r2SCAN predicts that Nb4GaAl [P4/mcc] has an elastic tensor component C11 of 276 GPa, an elastic tensor component C12 of 122 GPa, an elastic tensor component C13 of 112 GPa, an elastic tensor component C33 of 300 GPa, an elastic tensor component C44 of 132 GPa and an elastic tensor component C66 of 105 GPa. r2SCAN predicts that SrMg2Zn2Ga2 [R-3m, rhombohedral] has a DOS(EF) of 0.24 per eV per atom. r²SCAN+U+rVV10 predicts that MnGa2Cl8 [Pc, monoclinic] has a rigidity modulus of 8.6 GPa, an elastic modulus of 21.6 GPa, a Poisson's ratio of 0.26, a ρ of 2.83 g/cm^3, a bulk modulus B of 14.0 GPa and an A^U of 0.47. r2SCAN gives CaAu3Ga3 [P21/m, monoclinic] a mean atoms-in-molecules (AIM) basin volume for Ca of 13.4 Å³, a mean atoms-in-molecules (AIM) basin volume for Au of 24.5 Å³ and a mean atoms-in-molecules (AIM) basin volume for Ga of 16.0 Å³.